C4H12Br4FeP [F-43m], -1% biaxial strain in the (001) plane
functional: DSH
computed E_gap: 5.86 eV

C₆H₄BrNO₂ [P1], pressure: 2 GPa
functional: rVV10
computed E_gap: 2.82 eV

RbErS₂ [R3̄m]
functional: PBEsol+SOC
computed E_gap: 0.00 eV

Cr₅Sn [Cmmm]
functional: r2SCAN meta-GGA
heat of formation: 0.42 eV/atom

AgCu₃S₂ [R3̄m]
functional: PET-OMAD-S (machine-learned potential)
elastic constant C11: -9.52 GPa
elastic constant C12: 214.0 GPa
elastic constant C13: 61.95 GPa
elastic constant C33: 85.92 GPa
elastic constant C44: -21.84 GPa

rhombohedral Bi₂Te₃ [R3̄m], uniaxial strain ∥ [0001]: +0.8%
functional: rVV10
remark: doubtful: the gap is so narrow that the bands may be inverted
hole conductivity effective mass (directional harmonic mean): 0.096 m_0
observed: unstrained Bi2Te3 (R-3m): hole mass = 0.21 m_e (300 K)

Cu7In [Fm-3m]
functional: PET-OMAD-S (machine-learned potential)
mean atomic volume: 12.6 Å^3/atom

C₈H₂F₄S₄ [C2/m], pressure: 4.5 GPa
functional: HSEsol
computed lowest direct band-gap energy E_dir: 2.789 eV

Mn₄FePd₃ [Pmmm], constrained to the Mn₄FeNi₃ lattice
functional: BEEF-vdW
magnetization M: 2.00 μB per atom

NiPdZn10 [Imm2], +1.5% uniaxial strain along [010]
functional: r2SCAN meta-GGA
mean atomic volume: 13.6 Å^3/atom

ordered Cs₂Rb₀.₅K₀.₅Bi [P6̄m2]
functional: N12
average DOS within approximately ±0.4 eV of the Fermi level: 0.854 states/eV per atom

Hg3CdS4 [Amm2]
functional: r2SCAN meta-GGA
mean atomic volume: 26.0 Å^3/atom

MnTe2 [R-3m], -2.4% biaxial strain in the (0001) plane
functional: rMS-RPBEl
average DOS within approximately ±0.2 eV of the Fermi level: 0.490 states/eV per atom
degree of spin polarisation around E_F: 45.26 %
maximum local spin moment: 3.282 μ_B
observed: unstrained MnTe2 (cubic, Pa-3): ordered moment = 5 μB (for Mn, 4.2 K)

RaMgAsH [P3m1]
functional: WC
hole conductivity effective mass (directional harmonic mean): 0.766 m_0

LiLuCl₄ [I4₁/a]
functional: HSE06 hybrid DFT
computed lowest direct band-gap energy E_dir: 6.312 eV
median ħω of optical transitions: 10.75 eV

GaBAs₂ [P4̄m2]
functional: r2SCAN meta-GGA
length of lattice vector a: 3.661 angstrom
cell parameter along the c axis: 5.363 angstrom
mass density: 5.322 g/cm³
mean NN distance: 2.217 angstrom

Ba₃MgFe₂O₉ [P3̄m1]
functional: PET-OMat-S (machine-learned potential)
G_VRH: 57.39 GPa
E_Hill: 144.3 GPa
elastic constant C11: 180.7 GPa
elastic constant C12: 60.68 GPa
elastic constant C13: 55.03 GPa
elastic constant C33: 189.1 GPa

FeCo₂Ge₄ [C2/m]
functional: BEEF-vdW
remark: doubtful: it includes the strain energy of another functional's geometry
heat of formation: -0.03 eV/atom

Al4TeSeS2 [P1]
functional: PBEsol0
computed E_gap: 2.66 eV

Ta₂NbSbO₁₀ [Pm]
functional: rev-vdW-DF2
remark: doubtful
hole conductivity effective mass (directional harmonic mean): 4.253 m_0

C12H8N2Te4 [P-1], at 1 GPa
functional: rVV10
mean atomic volume: 12.6 Å^3/atom

Fe₄Co₃Ni [I4/mmm]
functional: r2SCAN meta-GGA
mean atomic volume: 11.4 Å^3/atom

Ca₂Ir₃As₄ [P4mm], uniaxial strain ∥ [001]: -0.75%
functional: rev-vdW-DF2
remark: doubtful
average DOS within approximately ±0.2 eV of the Fermi level: 0.402 states/eV per atom

ScNbF₈ [Amm2]
functional: r2SCAN+D3(BJ)
remark: doubtful
hole conductivity effective mass (directional harmonic mean): 3.921 m_0